1. amorphous InGaZnO4, O atom (neighbours Ga at 1.88 Å (which has 4 O), Zn at 1.97 Å (4 O), In at 2.06 Å (4 O); 2.78 Å from the defect) at an O vacancy (charge +2; the missing O was bonded to 3 In and 1 Ga; nearest metals Ga at 2.1 Å, In at 2.3 Å, In at 2.4 Å, In at 2.5 Å and Zn at 3.1 Å), 1 eV broadening, energy scale calibrated to ZnO's measured peak: LAK with a full core hole on r2SCAN geometries (remark: not checked against measurements; a learned potential made the glass; includes a lasting rearrangement of the glass) peak cross-section of the O K-edge absorption (1st of 2 peaks) 1.14 Mb, peak cross-section of the O K-edge absorption (2nd of 2 peaks) 0.77 Mb